Computed values

[r2SCAN+rVV10] NH2/H-terminated AlN(10-10) (one NH2 on each surface Al, one H on each surface N), band of the symmetric N-H stretch of weakly hydrogen-bonded NH2 bonded to Al and Hf (one mode per cell) at the reacting site after the step N-H* + Hf(NMe2)4 → N-Hf(NMe2)3* + HNMe2, 0.9 nm² cell (remark: noisy force constants; the product may have lower forms): harmonic frequency = 3371 cm-1, harmonic wavenumber ν̃ of the deuterated analogue (D instead of H) = 2439 cm-1
[HSE06+rVV10 on r2SCAN+rVV10 geometries] single Pb atom on free-standing graphene with a double vacancy in its 555-777 reconstruction (remark: the same calculation in r2SCAN+rVV10 missed its lab check): Eb at the lowest-energy site, relative to the free atom (positive = bound) = 2.51 eV, saddle-point energy for permeation relative to the free atom = 6.18 eV, relative energy of the deepest site (zero: adatom on pristine sheet) = -2.05 eV, ΔETS for passing through the sheet (ref. adatom on pristine sheet) = 6.64 eV
[PBE0-D3(BJ)//ωB97X-D3(BJ)] reactant complex of the gas-phase abstraction Ru(C2H5)Cp(CO)2 + H → Ru(C2H4)Cp(CO)2 + H2, doublet (remark: not checked against measurements): ΔH_298 with respect to the isolated reactants = -1.2 kJ mol⁻¹
[harmonic transition-state theory on r2SCAN+rVV10//rev-vdW-DF2] the reaction cyclo[CH2CH2CH2CHCH]* → cyclo[CH2CH2CHCHCH]* + H* on Si-terminated NbSi2(10-12) (remark: the same calculation in rev-vdW-DF2 missed its lab check on barriers; the barrier may be too low, as DFT didn't follow the whole path): log10 of the rate constant of the forward reaction in s⁻¹ at 200 °C = 5.7, log10 of the rate constant of the forward reaction in s⁻¹ at 300 °C = 7.0, log10 of the rate constant of the forward reaction in s⁻¹ at 400 °C = 7.9, log10 of the reverse rate constant in s⁻¹ at 300 °C, per site at unit coverages = 5.3, log10 of the reaction probability per incident gas molecule at 300 °C = -0.4
[harmonic transition-state theory on rev-vdW-DF2] elementary step CH3CCH* + * → CH3CC* + H* on TaSi2(10-12) with Si termination (remark: this method missed its lab check on barriers; the surface itself rearranges): log10 of the rate constant of the forward reaction in s⁻¹ at 200 °C = 4.5, log10 of the rate constant of the forward reaction in s⁻¹ at 300 °C = 6.1, log10 of the rate constant of the forward reaction in s⁻¹ at 400 °C = 7.2, log10 of the reverse rate constant in s⁻¹ at 300 °C, per site at unit coverages = 4.6, log10 of the reaction probability per incident gas molecule at 300 °C = 0.0
[HSE06 on r2SCAN geometries] amorphous 3:1:1 indium-gallium-zinc oxide, O atom (bonded to 2 In, 1 Ga and 1 Zn; 3.11 Å from the defect) at an O vacancy holding one H (charge -1; as H on metal; the missing O was bonded to 2 In and 2 Zn; nearest metals Zn at 2.0 Å, In at 2.3 Å, In at 2.4 Å, Ga at 2.5 Å and Zn at 2.6 Å) (remark: such values missed their lab check; a learned potential made the glass; it may ionize in a larger cell; metals trap two of the electrons, and in HSE06 such forms are almost never as stable as charge +1): ¹⁷O NMR quadrupolar coupling parameter C_Q = 3.05 MHz
[PBEsol on r2SCAN geometries] Ta on W's site in amorphous W2N, mean over sites (remark: not checked against measurements; a learned potential made the glass): substitutional formation energy referenced to bulk Ta and bulk W = -0.58 eV
[HSE06 on r2SCAN geometries] cubic TiN (Fm-3m), migration of the silver interstitial (remark: not checked against measurements; a hybrid on so coarse a k-mesh is unreliable in a metal): migration barrier in all three dimensions = 0.63 eV
[ωB97M-V//ωB97X-D3(BJ)] gaseous HfMeF3, name: trifluoro(methyl)hafnium: C 2p character of the vertically ionized orbital = 71 %, Hf 5d character of the vertically ionized orbital = 12 %, Hf 6s character of the vertically ionized orbital = 5 %, H 1s character of the vertically ionized orbital = 4 %, root-mean-square radius of the orbital emptied on vertical ionisation = 1.3 Å
[HSE06-D3(BJ)//r2SCAN+rVV10] unpassivated, adsorbate-free Ge(001) surface, 2×1, reaction SiH2(g) → SiH2* (addition to dangling bonds; the Si atom bridges the two sites) at neighbouring atoms of two dimers in one row (bare Ge and bare Ge), 2.56 nm² cell (remark: not checked against measurements; a structure isn't fully relaxed): reaction energy ΔE, separated reactants → product = -3.01 eV
[HSE06 hybrid DFT] one added water molecule (whole or as two hydroxyls) in amorphous In-Ga-Zn oxide (In:Ga:Zn = 5:1:6), Fermi level at the conduction band minimum, against water vapour (remark: a learned potential made the glass; not checked against measurements, and a related check on crystals missed; without dispersion): standard deviation over sites beside voids of the formation energy (charge 0, as two hydroxyls) = 0.34 eV, standard deviation over sites beside voids of the formation energy (charge 0, as a whole molecule) = 0.36 eV
[optB88-vdW//PBE0-D3(BJ)] gas-phase reaction MoO2I2 → MoO2I + I (remark: not checked against measurements): reaction enthalpy at 298 K = 296.1 kJ mol⁻¹
[binary-encounter-Bethe (BEB) theory on Hartree-Fock orbitals with an ωB97M-V threshold] gaseous SiF2Cl, name: chlorodifluorosilyl radical (remark: not checked against measurements): electron-impact ionization rate constant (Maxwellian EEDF, Te = 2 eV) = 9.7e-17 m³/s, electron-impact ionization rate constant (Maxwellian EEDF, Te = 3 eV) = 8.7e-16 m³/s, electron-impact ionization rate constant (Maxwellian EEDF, Te = 5 eV) = 6.5e-15 m³/s, electron-impact ionization rate constant (Maxwellian EEDF, Te = 10 eV) = 3.9e-14 m³/s
[LC-ωPBE-D3(BJ)/SMD//B3LYP-D4] aqueous cleavage of the Si-O bond of Si(OSi(OH)3)(OH)2-OSi(OH)3 (a cluster model of SiO2) by HF, 3 further explicit waters, etchant at 1 mol/L, associative path (remark: this method missed its lab check; the change with temperature is unreliable): base-10 logarithm of the per-bond Eyring rate in s⁻¹ at 80 °C and an etchant concentration of 1 mol L⁻¹ = 3.1
[r2SCAN meta-GGA] Au (Fm-3m), jump of one solute Ir atom into a neighboring Au vacancy, 2.92 Å jump with fractional vector 0, 0.5, 0.5 (remark: not checked against measurements; may depend on the cell's size): migration energy Em = 1.32 eV
[r2SCAN+rVV10//rev-vdW-DF2] CN adsorbed on PtSi(011) with Si termination (axes b < a < c), 1.58 nm² cell (remark: not checked against measurements): E_f/adsorbate (mean) at 0.6 per nm², gas references CH4, NH3 and H2 = 2.50 eV, E_f/adsorbate (mean) at 2.5 per nm², gas references CH4, NH3 and H2 = 2.55 eV, E_f/adsorbate (mean) at 5.1 per nm², gas references CH4, NH3 and H2 = 2.63 eV, E_f/adsorbate (mean) at 10.1 per nm², gas references CH4, NH3 and H2 = 3.19 eV
[r2SCAN+rVV10] t-phase ZrO2 (space group P42/nmc), clamped to the polar phase's (011) plane at -3% biaxial strain, in its own lowest orientation: cell volume divided by the number of cation sites = 33.57 Å³, average in-plane stress (positive = tensile, negative = compressive) = -2.7 GPa
[LAK on r2SCAN geometries] amorphous 2:1:2 indium-gallium-zinc oxide, O atom (neighbours Zn at 1.99 Å (which has 4 O), In at 2.10 Å (5 O), In at 2.17 Å (6 O), In at 2.18 Å (5 O); 2.84 Å from the defect) at an O vacancy (charge +1; the missing O was bonded to 2 In and 1 Zn; nearest metals In at 2.0 Å, In at 2.1 Å, Zn at 2.3 Å, Zn at 2.9 Å and Ga at 3.6 Å) (remark: not checked against measurements; a learned potential made the glass; it may ionize in a larger cell; this form is never the stable one in HSE06): ¹⁷O a_iso = -66.0 MHz, smallest-magnitude principal value of the ¹⁷O hyperfine tensor = -58.6 MHz, principal value of A(¹⁷O) with the second-largest magnitude = -58.8 MHz, largest-magnitude principal value of the ¹⁷O hyperfine tensor = -80.5 MHz
[harmonic transition-state theory on RPBE//rev-vdW-DF2] reaction Al(acac)(CH3)2* → Al(acac)(CH3)* + CH3* on Mo(111), acac: acetylacetonate: log10 of the rate constant of the forward reaction in s⁻¹ at 200 °C = 10.6, log10 of the rate constant of the forward reaction in s⁻¹ at 300 °C = 11.2, log10 of the rate constant of the forward reaction in s⁻¹ at 400 °C = 11.6, log10 of the reverse rate constant in s⁻¹ at 300 °C, per site at unit coverages = 7.0, log10 of the reaction probability per incident gas molecule at 300 °C = -0.8
[LAK + Boltzmann transport with a constant relaxation time] La2Ni2I (P-6m2), r2SCAN structure (remark: the same calculation in r2SCAN missed its lab check on Hall coefficients for a constant mean free path; without dispersion, so weakly bound layers or chains may lie too far apart; the mean Hall coefficient's sign depends on the scattering that is assumed; so anisotropic that a polycrystal's value can lie far from the mean): ordinary low-field Hall coefficient RH for B ∥ a at 295 K (negative for electrons) = -2.89 ×10⁻¹⁰ m³/C, ordinary Hall resistivity per unit field ρH/B at 295 K for weak B along c (negative for electron-like conduction) = 10.4 ×10⁻¹⁰ m³/C, ordinary Hall coefficient R0 in the weak-field limit at 295 K, averaged over directions (negative for electron-like carriers) = 1.54 ×10⁻¹⁰ m³/C
[HSE06 on r2SCAN geometries] amorphous InGaZnO4 generated with a cooling rate of 270 K/ps, Zn atom (bonded to 4 O and 1 H; to 5 O without the defect; 1.70 Å from the defect) at an O vacancy holding two H (charge +2; as one H on metal and a hydroxyl; the missing O was bonded to 2 In and 2 Zn; nearest metals Zn at 1.7 Å, Zn at 1.9 Å, In at 2.9 Å, In at 3.4 Å and Ga at 3.5 Å) (remark: such values missed their lab check; a learned potential made the glass; includes a lasting rearrangement of the glass): C_Q (e²qQ/h) of ⁶⁷Zn = -14.4 MHz
[r2SCAN+rVV10] amorphous WO3 slab with a surface OH density of 4.1 per nm², modeling the native oxide on tungsten, tetrakis(dimethylamido)hafnium adsorbed on a full inhibitor layer of (dimethylamino)trimethylsilane (bound by SiMe3(NMe2) + H* → SiC3H9* + C2H7N; 2.7 per nm²), less one molecule per cell,, 1.46 nm² cell (remark: one patch of a glass that a learned potential made): nearest-neighbour distance from the molecule's H to surface W = 3.20 Å, precursor Hf height relative to the top of the undisturbed layer (highest heavy atom) = 1.6 Å, sum of the Bader net atomic charges over the adsorbed molecule = 0.06 e
[B2GP-PLYP-D3(BJ)//ωB97X-D3(BJ)] dissociative electron attachment to gas-phase CHF2Br yielding H⁻ and CF2Br (remark: not checked against measurements): thermochemical onset at 0 K = 3.66 eV
[transition-state theory on HSE06-D3(BJ)//r2SCAN+rVV10] wurtzite-structure (B4) CoO(0001) with 5.7 bridging OH per nm², standing in for the native oxide of cobalt, reaction [C6H6N]* + Ru(EtCp)2 → EtCp* + [C6H6N]Ru(EtCp) (Ru(EtCp)2 = bis(ethylcyclopentadienyl)ruthenium) at a full inhibitor layer of aniline (bound by aniline + OH* → C6H6N* + H2O; 3.6 per nm²), less one molecule per cell,, 1.40 nm² cell, gas at 10 Pa (remark: not checked against measurements; from a constrained structure, not a true saddle; with estimated vibrations): log10(k/s⁻¹) from the adsorbed state at 250 °C = -19.3